Calculated properties

MnAs(10-10) [P63/mmc]/GaAs(100) [F-43m] was studied in r2SCAN+rVV10 with HSE06 band edges (remark: this method failed a lab check: a barrier's change between two metals on one substrate), where its electron barrier equals 0.990 eV and its hole barrier equals 0.316 eV.
Within r2SCAN+rVV10 with HSE06 band edges, Nb6C5(110) [C2/m]/Ag3PSe4(010) [Pmn21] (remark: this method failed a lab check: a barrier's change between two metals on one substrate) is found to have an electron barrier of 0.266 eV and a hole barrier of 1.06 eV.
Within r2SCAN with HSE06 band edges, TaSi2 on Si(110) is found to have an electron barrier of 0.492 eV and a hole barrier of 0.627 eV. As measured, TaSi2 on Si has a Schottky barrier for electrons of 0.59 eV and a Schottky barrier for holes of 0.52 eV (p-type).
Within r2SCAN+rVV10 with HSE06 band edges, CuAu(101) bonded to Y2Si2O7(111) (thortveitite structure) is found to have an electron barrier of 2.92 eV.
the GaN/P0.8La0.2O2.3 interface was studied in r2SCAN with hybrid band edges (remark: a learned potential made the glass; this method failed a lab check: barrier for electrons), where its electron barrier equals 4.56 eV.
Within r2SCAN+rVV10 with HSE06 band edges, Cr(100) [Im-3m]/B4C(010) [Cm] (remark: this method failed a lab check: a barrier's change between two metals on one substrate) is found to have an electron barrier of 2.02 eV and a hole barrier of 1.76 eV.
Within r2SCAN+rVV10 with HSE06 band edges, Fm-3m Au(100) on P4/nmm PrOCl(001) (remark: this method failed a lab check: a barrier's change between two metals on one substrate; 4f levels left out) is found to have an electron barrier of 2.45 eV and a hole barrier of 3.45 eV.
Within r2SCAN+rVV10 with HSE06 band edges, Ni(111) on SnO2(101) (rutile structure) is found to have an electron barrier of 0.0964 eV.